First-principles data

According to MACE-MPA-0 (machine-learned potential), InGa2AlO6 (space group R3, rhombohedral) (+1.5% biaxial strain in the (0001) plane, other dimensions held) has a strain energy per atom of 6.803 meV/atom and a mean in-plane stress σ∥ (positive = tensile) of 6.766 GPa.
At the PBE level, RuFeTe2Se2 (space group P2/m, monoclinic) shows a computed Eg of 0.00 eV.
At the PBE0@PBE level, GeSi15 (space group Amm2) (+1.5% biaxial strain in the (010) plane) shows a computed minimum direct band gap of 1.754 eV.
At the r2SCAN level, NbC (space group Fm-3m) (on the lattice of VC) (remark: without LO-TO splitting) shows a top zone-centre optical mode of 763 1/cm.